Simulation summary

With harmonic transition-state theory on rev-vdW-DF2, we obtain for the reaction COH* → OH* + C* on W(110) (remark: this method missed its lab check on barriers) a log10 of the forward rate constant in s⁻¹ (200 °C) of 5.1, a log10 of the forward rate constant in s⁻¹ (300 °C) of 6.4, a log10 of the forward rate constant in s⁻¹ (400 °C) of 7.3 and a log10 of the backward rate constant in s⁻¹ (300 °C, per site at unit coverages) of -4.2.
Calculations on SO2 on a clean germanium (100) surface, p(2×2) reconstruction with asymmetric (buckled) dimers (molecular adsorption, coverage 0.78 nm⁻²) with rev-vdW-DF2//r2SCAN+rVV10 (remark: the same calculation in r2SCAN+rVV10 missed its lab check) yield an adsorption energy (negative if bound) of -1.18 eV.
With GGA-PBEsol, we obtain for Ba3Al5 intermetallic (space group P63/mmc, hexagonal) (at the r2SCAN equilibrium geometry) a mean Fermi velocity of 3.88 ×10⁵ m/s.
With RPBE on rescaled PBEsol geometries, we obtain for the [001] step on the (110) surface of RuAl intermetallic (space group Pm-3m, cubic) (unreconstructed monolayer-high step on vicinal (320) with 10.5 Å wide terraces, second most favorable edge termination in PBEsol at the midpoint of the chemical potential range, 8-fold Ru as its least coordinated atom, Al-deficient by 0.5 atoms per step repeat compared with bulk plus terraces) (remark: the same calculation in r2SCAN+rVV10 missed its lab check; the unreconstructed terrace may be unstable against steps) a step formation energy per period (chemical potentials midway between the pure elements' limits) of 1143 meV, a step formation energy per length (chemical potentials midway between the pure elements' limits) of 378.5 meV/Å, a step formation energy per period (Ru-rich, at pure Ru's chemical potential) of 828 meV and a step formation energy per period (Al-rich, at pure Al's chemical potential) of 1458 meV.
With scalar-relativistic CCSD(T), we obtain for a pair of neutral Co and Xe atoms in vacuum (lowest-lying state found, central collision (b = 0), energy in the centre-of-mass frame) (remark: not checked against measurements; less sure, as one determinant describes the pair poorly) a distance of closest approach (at 1 eV) of 2.375 Å, a distance of closest approach (at 3 eV) of 1.989 Å and a distance of closest approach (at 100 eV) of 1.104 Å.
With transition-state theory on r2SCAN+rVV10, we obtain for the reaction [C7H5O2]* + MoO2Cl2 → Cl* + [C7H5O2]MoO2Cl at a full inhibitor layer of benzoic acid (bound by PhCOOH + NH2* → C7H5O2* + NH3; 4.3 per nm²), less one molecule per cell, on amorphous Si3N4 with 4.3 NH2 and 4.3 NH per nm² (1.16 nm² cell, gas at 10 Pa) (remark: not checked against measurements; from a constrained structure, not a true saddle; its edge-sharing tetrahedra may be unusually reactive; one patch of a glass that a learned potential made; the slab has a lower form; the true top may be higher; with estimated vibrations) a log10 of the net rate per site in s⁻¹, ignoring competing reactions (250 °C) of -8.5, a log10 of the net rate per site in s⁻¹, ignoring competing reactions (400 °C) of -6.8 and a log10 of the net rate per site in s⁻¹, ignoring competing reactions (550 °C) of -5.6.
With rev-vdW-DF2, we obtain for N2(a) → 2 N(a), NiAl(110), Al/Ni termination (remark: not checked against measurements) a reaction energy (each species adsorbed separately) of -0.67 eV.
With r2SCAN on r2SCAN+rVV10 geometries, we obtain for an unsupported (111) nanosheet comprising 5 cationic layers of orthorhombic Pca21-ZrO2 (polar axis along c, 3 H2O adsorbed on each surface per 46 Å² cell) (remark: not checked against measurements) an energy of the crystal that it was cut from relative to the bulk monoclinic (P21/c) phase of 50.0 meV per cation.
With r²SCAN, we obtain for H interstitial in 1:3:6 (In:Ga:Zn) amorphous In-Ga-Zn oxide (q = +1, hydroxyl site: O coordinated by Zn (2.04 Å), Zn (2.09 Å), In (2.15 Å), next O 1.52 Å away from H) (remark: a learned potential made the glass; this method's wavenumbers just missed their lab check) a harmonic O-H stretch wavenumber of 2503 cm-1, a O-H bond length of 1.028 Å and a Bader charge of H of 0.64 e.
Calculations on a C_i-O_i pair in diamond cubic Si (charge +1, spin 1/2, about Cs symmetry, nucleus: C with 3 Si at 1.79 to 1.82 Å, part of the defect and with the most spin) with DD-PBE0 on HSE06 geometries (remark: sensitive to the k-mesh; rough, as it's sensitive to the k-mesh) yield an isotropic ¹³C hyperfine coupling a of 35.1 MHz and an axial ¹³C hyperfine coupling b (A∥ = a + 2b) of 40.2 MHz.
Calculations on polar Pca2₁ HfO2 containing Sm on 6.25% of cation sites together with compensating O-site vacancies on 1.56% of O sites (stress-free, one SQS (Hf30Sm2O63), homogeneous switching, polar layers become spacers and spacers become polar) with r2SCAN+rVV10 (remark: this method missed its lab check; another path to the same state is lower; real films switch at far lower fields) yield an intrinsic coercive field from the path's steepest slope (forward) of 16.3 MV/cm and an intrinsic coercive field from the path's steepest slope (backward) of 12.9 MV/cm.
With ωB97M-V//PBE0-D3(BJ), we obtain for the gas-phase reaction [AlH3]2 → 2 AlH3 (remark: not checked against measurements) a dissociation enthalpy at 298 K of 140.9 kJ/mol, a Gibbs energy of reaction at 298 K and 1 bar of 99 kJ/mol, a Gibbs energy of reaction at 500 K and 1 bar of 71 kJ/mol and a Gibbs energy of reaction at 700 K and 1 bar of 44 kJ/mol.